formula, symmetry, functional, remark, result
zirconyl fluoride, "Pnna, #52", HSE06 hybrid DFT, -, computed energy band gap 6.32 eV
FeCo2Ga3, P4/mmm, r2SCAN meta-GGA, "metallic, and in good metals electrons carry most of the heat", Pugh's ductility index (B/G) 1.92; longitudinal sound velocity 5.47 km/s; speed of sound (transverse waves) 3.03 km/s; average acoustic velocity 3.38 km/s; ΘD 439 K; lower limit of lattice thermal conductivity 1.2 W/(m K)
Sn(PF6)F, "P1, #1", r2SCAN+rVV10, -, valence-band separation Ev1 − Ev2 0.38 eV
ScB3O6, C2, r2SCAN meta-GGA, -, elastic modulus c44 8.6 GPa; elastic modulus c55 20.6 GPa; elastic modulus c66 81.9 GPa; elastic modulus c15 -20.9 GPa; elastic modulus c25 -17.2 GPa; elastic modulus c35 -51.8 GPa
RbIn(SO4)2, "C2/m, #12", r2SCAN meta-GGA, -, CBM effective mass 0.75 m_e
InTeSe, "P2_1/c, #14", r2SCAN with spin–orbit coupling, -, valence-band spin-splitting energy 0.00 meV; valence-band spin-splitting strength αv 0.00 eV Å; energy separation of the spin-split conduction bands 0.00 meV; conduction band spin splitting parameter αc 0.00 eV Å
CaAgAu3, "Cmcm, #63", r2SCAN meta-GGA, -, DOS at the Fermi level 0.27 per eV per atom
Zr2N, "R-3m, #166", r2SCAN meta-GGA, -, "ħω_p (intraband, unscreened) 3.56 eV; minimum Drude plasma frequency over polarization directions 2.30 eV; lowest plasmon frequency 14.85 eV; −ε′/ε″ (633 nm) 0.00; solar absorptance αs (opaque) 47 %; visible transmittance T_vis at a film thickness of 10 nm 30 %"
SrPd2Zn, R-3m, r2SCAN meta-GGA, -, E_form -0.61 eV per atom
β-magnesium silver antimonide, -, r2SCAN meta-GGA, -, DOS at the Fermi level 0.098 per eV per atom
SrCa4Mg5, P4/mmm, r2SCAN meta-GGA, -, spectral width of the indefinite-permittivity range 0.00 eV; mean interband ε″ (800–2500 nm) 9.1
LiLa2Al3, "R-3m, #166", r2SCAN meta-GGA, -, bare plasma frequency ωpl 4.12 eV; rms band velocity at the Fermi level 5.42 ×10⁵ m/s; figure of merit ρ0λ 16.9 ×10⁻¹⁶ Ω m²; min. plasma freq. 2.91 eV; ħω_p (max) 4.60 eV; figure of merit ρλ along the optimal transport axis 14.2 ×10⁻¹⁶ Ω m²
Fr2RbYBr6, "Fm-3m, #225", r2SCAN with spin–orbit coupling, -, valence-band spin-splitting energy 0.00 meV; valence-band spin-splitting strength αv 0.00 eV Å; energy separation of the spin-split conduction bands 0.00 meV; conduction band spin splitting parameter αc 0.00 eV Å
LiBaGdS3, "Cmcm, #63", r2SCAN meta-GGA, -, magnetization M 0.00 Bohr magnetons per atom
Ca2Rh5B2Bi, P4/mbm, r2SCAN meta-GGA, -, Bi 6p orbital occupancy per atom 3.4; occupied Bi 6p band center relative to the Fermi level -4.00 eV
HfZn2Ga2, "Cmcm, #63", r2SCAN meta-GGA, -, Hf 5d orbital occupancy per atom 3.5; occupied Hf 5d band center relative to the Fermi level -2.34 eV; Zn 3d orbital occupancy per atom 10; occupied Zn 3d band center relative to the Fermi level -7.82 eV; Ga 4s orbital occupancy per atom 1.1; occupied Ga 4s band center relative to the Fermi level -6.36 eV
Y4InC2Bi, "P-6m2, #187", r2SCAN meta-GGA, -, reflectance at a wavelength of 450 nm 38 %; reflectance at a wavelength of 550 nm 48 %; reflectance at a wavelength of 633 nm 50 %; reflectance at a wavelength of 650 nm 51 %
Ba3GaSn2O9, "P-3m1, #164", r2SCAN meta-GGA, -, magnetization M 0.07 Bohr magnetons per atom
Tl2Ni3PtS6, P-3m1, r2SCAN meta-GGA, -, density-of-states mass of conduction electrons 1.0 m_e; electron effective density of states (Nc) at 300 K 2.6e+19 per cm³; energy separation to the next conduction band 0.73 eV; hole mass 0.97 m_e; density of states effective mass of holes 3.0 m_e; hole effective density of states (Nv) at 300 K 1.3e+20 per cm³
Zr2Pd4ZnAl, "P-3m1, #164", r2SCAN meta-GGA, -, real part of the dielectric function at 633 nm 4.5; imaginary permittivity ε″ at 633 nm 8.8
La2MgSn9, "P4/mmm, #123", r2SCAN meta-GGA, -, E_form -0.33 eV per atom
CuMnGaO4, "P4_122, #91", r2SCAN+U, -, G 65.6 GPa; Young modulus 175 GPa; Poisson's ratio 0.34; D_calc 5.81 g/cm^3; bulk modulus 178 GPa; elastic anisotropy (universal index) 0.41
Mg10AuBi4, I4/m, r2SCAN+rVV10, -, interband ε2 at 3 eV 15; interband ε2 at 5 eV 5.5
GdCuO2, "P6_3/mmc, #194", r2SCAN meta-GGA, -, O 2p orbital occupancy per atom 5.0; centre of gravity of the occupied O 2p states with respect to the top of the valence band -3.50 eV